1. amorphous phase of In-Ga-Zn-O with 3:1:2 cation stoichiometry, In atom (bonded to 6 O at 2.10 to 2.34 Å), pristine structure from quench run 3: DFT (r2SCAN) (remark: such values missed their lab check, which had only other elements; a learned potential made the glass; the sign means little, as η is near 1) ¹¹⁵In quadrupole coupling C_Q (eQV_zz/h) -240 MHz, electric-field-gradient (EFG) asymmetry η 0.96
2. amorphous InGaZnO4 (a-InGaZnO4), In atom (with a share of the trapped electrons; neighbours O at 2.16, 2.21, 2.32 and 2.33 Å; nearest metal Zn at 2.73 Å; 1.9 Å from the defect) at an O vacancy (charge 0; the missing O was bonded to 2 In, 1 Ga and 1 Zn; nearest metals In at 1.9 Å, Zn at 2.0 Å, Ga at 2.0 Å, In at 2.1 Å and Zn at 3.3 Å): DFT (r2SCAN) (remark: such values missed their lab check, which had only other elements; a learned potential made the glass; the sign means little, as η is near 1) ¹¹⁵In quadrupole coupling C_Q (eQV_zz/h) 208 MHz, electric-field-gradient (EFG) asymmetry η 0.92
3. amorphous phase of In-Ga-Zn-O with 5:1:6 cation stoichiometry, In atom (with a share of the trapped electrons; neighbours O at 2.09, 2.17, 2.19 and 2.38 Å; nearest metal In at 2.78 Å; 2.77 Å from the defect) at interstitial H (charge -1; as a hydroxyl; nearest metals Zn at 2.4 Å, In at 2.6 Å, In at 2.8 Å, In at 2.9 Å and In at 3.1 Å): HSE06 on r²SCAN geometries (remark: such values missed their lab check, which had only other elements; a learned potential made the glass; metals trap two of the electrons, and in HSE06 such forms are almost never as stable as charge +1; includes a lasting rearrangement of the glass) ¹¹⁵In quadrupole coupling C_Q (eQV_zz/h) -281 MHz, electric-field-gradient (EFG) asymmetry η 0.43
4. amorphous In-Ga-Zn oxide (In:Ga:Zn = 2:2:1), In atom (bonded to 5 O at 2.06 to 2.19 Å), defect-free, quenched sample 6: LAK on r²SCAN geometries (remark: such values missed their lab check, which had only other elements; a learned potential made the glass) ¹¹⁵In quadrupole coupling C_Q (eQV_zz/h) 206 MHz
5. amorphous phase of In-Ga-Zn-O with 2:1:3 cation stoichiometry, In atom (bonded to 6 O; to 5 O without the defect; 3.40 Å from the defect) at an O vacancy holding two H (charge 0; as two H on metals; the missing O was bonded to 1 In, 1 Ga and 2 Zn; nearest metals Ga at 1.9 Å, Zn at 2.1 Å, Zn at 2.1 Å, In at 2.4 Å and Zn at 3.3 Å): DFT (r2SCAN) (remark: such values missed their lab check, which had only other elements; a learned potential made the glass) ¹¹⁵In quadrupole coupling C_Q (eQV_zz/h) 400 MHz, electric-field-gradient (EFG) asymmetry η 0.34
6. amorphous In-Ga-Zn oxide (In:Ga:Zn = 4:1:1), In atom (bonded to 6 O; 2.69 Å from the defect) at interstitial H (charge +1; as a hydroxyl; nearest metals In at 2.4 Å, In at 2.6 Å, In at 2.7 Å, Zn at 2.7 Å and In at 3.1 Å): DFT (r2SCAN) (remark: such values missed their lab check, which had only other elements; a learned potential made the glass) ¹¹⁵In quadrupole coupling C_Q (eQV_zz/h) 314 MHz, electric-field-gradient (EFG) asymmetry η 0.63
7. amorphous In2O3 (a-In2O3), In atom (bonded to 6 O; 3.93 Å from the defect) at an O vacancy holding two H (charge 0; as two H on metals; the missing O was bonded to 4 In; nearest metals In at 2.0 Å, In at 2.1 Å, In at 2.9 Å, In at 3.2 Å and In at 3.6 Å): HSE06 on r²SCAN geometries (remark: such values missed their lab check, which had only other elements; a learned potential made the glass; the structure isn't a minimum in HSE06) ¹¹⁵In quadrupole coupling C_Q (eQV_zz/h) -195 MHz
8. amorphous phase of In-Ga-Zn-O with 10:1:1 cation stoichiometry, In atom (with a share of the trapped electrons; neighbours O at 2.11, 2.23, 2.25 and 2.27 Å; nearest metal In at 2.83 Å; 3.62 Å from the defect) at interstitial H (charge -1; as a hydroxyl; nearest metals Ga at 2.4 Å, In at 2.8 Å, In at 3.0 Å, In at 3.1 Å and In at 3.1 Å): LAK on r²SCAN geometries (remark: such values missed their lab check, which had only other elements; a learned potential made the glass; metals trap two of the electrons, and in HSE06 such forms are almost never as stable as charge +1; includes a lasting rearrangement of the glass; the sign means little, as η is near 1) ¹¹⁵In quadrupole coupling C_Q (eQV_zz/h) -173 MHz, electric-field-gradient (EFG) asymmetry η 0.98
9. amorphous In-Ga mixed oxide with a molar In-to-Ga ratio of 3:1, In atom (bonded to 5 O; 3.86 Å from the defect) at an O vacancy (charge +2; the missing O was bonded to 4 In; nearest metals In at 2.4 Å, In at 2.5 Å, In at 2.6 Å, In at 3.1 Å and In at 3.2 Å): HSE06 on r²SCAN geometries (remark: such values missed their lab check, which had only other elements; a learned potential made the glass; includes a lasting rearrangement of the glass) ¹¹⁵In quadrupole coupling C_Q (eQV_zz/h) 269 MHz
10. amorphous phase of In-Ga-Zn-O with 3:2:1 cation stoichiometry, In atom (bonded to 6 O; 3.79 Å from the defect) at an O vacancy (charge 0; the missing O was bonded to 3 In and 1 Ga; nearest metals Ga at 1.4 Å, In at 1.8 Å, In at 2.3 Å, In at 2.9 Å and Ga at 3.7 Å): LAK on r²SCAN geometries (remark: such values missed their lab check, which had only other elements; a learned potential made the glass; the structure isn't a minimum in HSE06) ¹¹⁵In quadrupole coupling C_Q (eQV_zz/h) 97 MHz
11. amorphous In-Ga-Zn oxide (In:Ga:Zn = 2:1:2), In atom (bonded to 5 O; to 6 O without the defect; 2.60 Å from the defect) at an O vacancy holding two H (charge +2; as one H on metal and a hydroxyl; the missing O was bonded to 2 In, 1 Ga and 1 Zn; nearest metals Zn at 1.9 Å, In at 2.2 Å, Ga at 2.4 Å, In at 2.6 Å and Zn at 3.2 Å): HSE06 on r²SCAN geometries (remark: such values missed their lab check, which had only other elements; a learned potential made the glass) ¹¹⁵In quadrupole coupling C_Q (eQV_zz/h) -192 MHz
12. amorphous phase of In-Ga-Zn-O with 5:1:3 cation stoichiometry, In atom (bonded to 5 O at 2.10 to 2.17 Å), pristine structure from quench run 4: LAK on r²SCAN geometries (remark: such values missed their lab check, which had only other elements; a learned potential made the glass) ¹¹⁵In quadrupole coupling C_Q (eQV_zz/h) 229 MHz
13. amorphous phase of In-Ga-Zn-O with 4:2:3 cation stoichiometry, In atom (bonded to 4 O; 2.86 Å from the defect) at an O vacancy holding one H (charge -1; as H on metal; the missing O was bonded to 1 In, 1 Ga and 1 Zn; nearest metals Zn at 1.8 Å, In at 1.8 Å, In at 2.8 Å, In at 2.9 Å and Ga at 3.1 Å): DFT (r2SCAN) (remark: such values missed their lab check, which had only other elements; a learned potential made the glass; metals trap two of the electrons, and in HSE06 such forms are almost never as stable as charge +1) ¹¹⁵In quadrupole coupling C_Q (eQV_zz/h) 304 MHz, electric-field-gradient (EFG) asymmetry η 0.87
14. amorphous phase of In-Ga-Zn-O with 1:2:1 cation stoichiometry, In atom (bonded to 5 O; 3.55 Å from the defect) at an O vacancy holding two H (charge +2; as one H on metal and a hydroxyl; the missing O was bonded to 1 In, 2 Ga and 1 Zn; nearest metals Ga at 1.7 Å, Ga at 2.2 Å, In at 2.4 Å, Zn at 2.5 Å and Zn at 3.6 Å): HSE06 on r²SCAN geometries (remark: such values missed their lab check, which had only other elements; a learned potential made the glass) ¹¹⁵In quadrupole coupling C_Q (eQV_zz/h) 245 MHz
15. amorphous In-Ga-Zn oxide (In:Ga:Zn = 2:1:1), In atom (bonded to 4 O; 3.34 Å from the defect) at an O vacancy holding one H (charge +1; as H on metal; the missing O was bonded to 3 In and 1 Zn; nearest metals In at 1.9 Å, In at 2.5 Å, Zn at 2.6 Å, In at 2.7 Å and In at 3.3 Å): HSE06 on r²SCAN geometries (remark: such values missed their lab check, which had only other elements; a learned potential made the glass; includes a lasting rearrangement of the glass; the sign means little, as η is near 1) ¹¹⁵In quadrupole coupling C_Q (eQV_zz/h) -247 MHz